DFT results

| Crystal | Symmetry | Functional | Result |
|---|---|---|---|
| rhombohedral Co2Fe2Si | R-3m | PET-OMat-S (machine-learned potential) | modulus of rigidity (Hill average) 87.94 GPa; VRH-averaged elastic modulus E 228.7 GPa; elastic modulus C11 356.1 GPa; elastic modulus C12 139.7 GPa; elastic modulus C13 95.40 GPa; elastic modulus C33 347.7 GPa |
| WTe2 | P-6m2 | HSE06 | calculated minimum direct energy gap 1.380 eV |